r2SCAN+rVV10 run on parallel-plate capacitor of wurtzite-type AlN(0001) with both W(110) plates grounded, 8 cation planes thick, bcc W strained to fit the film, abrupt single-domain model, polarized from bottom to top, with one N vacancy in the outermost layer at the bottom interface, one per 42 Å², neutral cell, planes counted from the interface that the polarization points away from (remark: not checked against measurements) finished: out-of-plane polar shift between the cation and anion sublattices at cation layer 8 = 0.64 angstrom
r2SCAN+rVV10 run on a shorted capacitor of polar (Pca21) Hf0.5Zr0.5O2 (001) between N-ended TiN(111) electrodes, 8 cation planes thick, ordered alloy, rock-salt TiN strained to fit the film, abrupt single-domain model, polarization counted from cubic fluorite, with 1/2 O added for each outermost cation at its top interface, polarized toward the top interface, planes counted from the interface that the polarization points away from (remark: not checked against measurements; an electrode reconstructed) finished: out-of-plane polar shift between the cation and anion sublattices at cation layer 8 = 0.40 angstrom